Simulation summary

## Li6BeO4 (space group Cmcm)
an optimally tuned hybrid (PBE-based) results
calculated Eg^dir − Eg (optimally tuned hybrid): 0.00 eV
tuned SR EXX fraction: 35.1 %
WF spread Ω for the orbital used to tune the hybrid: 0.90 Å²

## K2HfAs2O6 (space group R-3m)
an optimally tuned hybrid (PBE-based, with a spin-orbit correction) results
calculated Eg^dir − Eg (optimally tuned hybrid): 0.41 eV

## Li5ReO6 (space group C2/m)
an optimally tuned hybrid (PBE-based, with a spin-orbit correction) results
calculated Eg^dir − Eg (optimally tuned hybrid): 0.09 eV

## CsK2BiF6 (space group Pmmm)
an optimally tuned hybrid (PBE-based, with a spin-orbit correction) results
calculated Eg^dir − Eg (optimally tuned hybrid): 0.52 eV

## Ag2ZrBr6 (space group P-31m)
an optimally tuned hybrid (PBE-based, with a spin-orbit correction) results
calculated Eg^dir − Eg (optimally tuned hybrid): 0.23 eV

## thortveitite-type magnesium pyroarsenate
an optimally tuned hybrid (PBE-based, with a spin-orbit correction) results
calculated Eg^dir − Eg (optimally tuned hybrid): 0.00 eV

## Tl2BaF4 (space group I4/mmm)
an optimally tuned hybrid (PBE-based, with a spin-orbit correction) results
calculated Eg^dir − Eg (optimally tuned hybrid): 0.51 eV

## K6CdO4 (space group P63mc)
an optimally tuned hybrid (PBE-based, with a spin-orbit correction) results
calculated Eg^dir − Eg (optimally tuned hybrid): 0.01 eV

## CdZnSi2O6 (space group C2/c)
an optimally tuned hybrid (PBE-based, with a spin-orbit correction) results
calculated Eg^dir − Eg (optimally tuned hybrid): 0.00 eV

## CsTlSb2O4 (space group C2)
an optimally tuned hybrid (PBE-based, with a spin-orbit correction) results
calculated Eg^dir − Eg (optimally tuned hybrid): 0.45 eV

## CaGa2N2 (space group R-3m)
an optimally tuned hybrid (PBE-based, with a spin-orbit correction) results
calculated Eg^dir − Eg (optimally tuned hybrid): 0.00 eV

## ThNI (thorium nitride iodide) (space group P4/nmm)
an optimally tuned hybrid (PBE-based, with a spin-orbit correction) results
calculated Eg^dir − Eg (optimally tuned hybrid): 0.00 eV

## Li2MgCdSb2 (space group P-4m2)
an optimally tuned hybrid (PBE-based, with a spin-orbit correction) results
calculated Eg^dir − Eg (optimally tuned hybrid): 0.03 eV

## CsPbI3 (cesium lead triiodide) (space group Cmcm)
an optimally tuned hybrid (PBE-based, with a spin-orbit correction) results
calculated Eg^dir − Eg (optimally tuned hybrid): 0.05 eV

## CaHgO2 (space group R-3m)
an optimally tuned hybrid (PBE-based, with a spin-orbit correction) results
calculated Eg^dir − Eg (optimally tuned hybrid): 0.45 eV

## ScTaO2F4 (space group Amm2)
an optimally tuned hybrid (PBE-based, with a spin-orbit correction) results
calculated Eg^dir − Eg (optimally tuned hybrid): 0.99 eV

## Tl4BaV2O8 (space group I41/a)
an optimally tuned hybrid (PBE-based, with a spin-orbit correction) results
calculated Eg^dir − Eg (optimally tuned hybrid): 0.02 eV

## Al4CO4 (space group I-4)
an optimally tuned hybrid (PBE-based) results
calculated Eg^dir − Eg (optimally tuned hybrid): 0.42 eV
tuned SR EXX fraction: 29.7 %
WF spread Ω for the orbital used to tune the hybrid: 3.93 Å²

## Cs4Br3Cl9 (space group Pm)
an optimally tuned hybrid (PBE-based, with a spin-orbit correction) results
calculated Eg^dir − Eg (optimally tuned hybrid): 0.04 eV

## AgAlGeSe4 (space group I-4)
an optimally tuned hybrid (PBE-based, with a spin-orbit correction) results
calculated Eg^dir − Eg (optimally tuned hybrid): 0.00 eV

## KNO (space group C2/m)
an optimally tuned hybrid (PBE-based) results
calculated Eg^dir − Eg (optimally tuned hybrid): 0.34 eV
tuned SR EXX fraction: 39.0 %
WF spread Ω for the orbital used to tune the hybrid: 3.22 Å²

## Si7PH7 (space group P1)
an optimally tuned hybrid (PBE-based) results
calculated Eg^dir − Eg (optimally tuned hybrid): 0.00 eV
tuned SR EXX fraction: 27.2 %
WF spread Ω for the orbital used to tune the hybrid: 1.94 Å²

## LiCuO2 (space group P21/c)
an optimally tuned hybrid (PBE-based, with a spin-orbit correction) results
calculated Eg^dir − Eg (optimally tuned hybrid): 0.05 eV

## SO2 (sulphur dioxide) (space group Aea2)
an optimally tuned hybrid (PBE-based) results
calculated Eg^dir − Eg (optimally tuned hybrid): 0.82 eV
tuned SR EXX fraction: 40.7 %
WF spread Ω for the orbital used to tune the hybrid: 2.34 Å²

## MgTeSe (space group P213)
an optimally tuned hybrid (PBE-based, with a spin-orbit correction) results
calculated Eg^dir − Eg (optimally tuned hybrid): 0.14 eV

## LuTeI (space group Pmmn)
an optimally tuned hybrid (PBE-based, with a spin-orbit correction) results
calculated Eg^dir − Eg (optimally tuned hybrid): 0.00 eV

## Li2GeWO6 (space group R3)
an optimally tuned hybrid (PBE-based, with a spin-orbit correction) results
calculated Eg^dir − Eg (optimally tuned hybrid): 0.03 eV

## ScOBr (space group Pmmn)
an optimally tuned hybrid (PBE-based, with a spin-orbit correction) results
calculated Eg^dir − Eg (optimally tuned hybrid): 0.02 eV

## RbBS2 (space group R3m)
an optimally tuned hybrid (PBE-based, with a spin-orbit correction) results
calculated Eg^dir − Eg (optimally tuned hybrid): 0.07 eV

## Cs2Rb2MoO5 (space group C2)
an optimally tuned hybrid (PBE-based, with a spin-orbit correction) results
calculated Eg^dir − Eg (optimally tuned hybrid): 0.00 eV

## C2ON2 (space group Cmcm)
an optimally tuned hybrid (PBE-based) results
calculated Eg^dir − Eg (optimally tuned hybrid): 0.14 eV
tuned SR EXX fraction: 32.5 %
WF spread Ω for the orbital used to tune the hybrid: 1.61 Å²

## Tl2MgSiSe4 (space group Cm)
an optimally tuned hybrid (PBE-based, with a spin-orbit correction) results
calculated Eg^dir − Eg (optimally tuned hybrid): 0.01 eV